Computed values

rhombohedral BeHgS4Zn2 [R3m, no. 160], Cu_Zn center (site 2 of 2), sublattice concentration 1/8
functional: HSE06 hybrid DFT
remark: doubtful
total spin magnetic moment of the cell: 0.000 μ_B
maximum local spin moment: 0.000 μ_B

tetragonal AuHfPt2 [P4/mmm, no. 123], (110) face, 12.2 Å thick film
functional: HSE06 hybrid DFT
calculated bandgap: 0.0 eV